Computed values

At the DFT (r2SCAN) level, C15 PuIr2 shows a max. atomic moment of 4.67 μ_B, a μ0M of 0.00 T, an absolute spin polarisation at the Fermi level of 0.0 % and an energy gain of the FM state over the most stable alternative spin configuration of -22 meV per magnetic atom.

At the r²SCANh level, magnesium carbodiimide (space group I-4m2) shows a heat of formation of -0.6 eV atom⁻¹. Experimentally, MgCN2 (R-3m) has a formation enthalpy of -60.3 kcal/mol, or -0.654 eV/atom (298 K).

At the hybrid DFT (HSE06) level, BaPbCu2O4 (space group I4mm) shows a computed electronic band gap of 1.4 eV.

According to DFT (PBE), ScZrRu2Ge2 (space group P-62m) has a cell volume per atom of 17 Å³/atom.

At the DFT (PBE) level, LiOsAlSi (space group F-43m) shows a net magnetization of 0.0 μB/atom.

According to DFT (r2SCAN), Lu3SbF12 (space group P3m1) has a net magnetization of 0.0 μB/atom.

At the r²SCAN+U level, sodium trifluoromanganate (space group Pm-3m) shows a computed min. direct gap of 2.83 eV.

According to DFT (r2SCAN), K2Pu3O10 (space group I4/mmm) has a density of 7.14 g/cm^3, a decomposition energy (negative if stable) of 175 meV per atom, an E_coh per atom of 5.13 eV atom⁻¹ and a total DOS at the Fermi energy of 0.24 per eV per atom.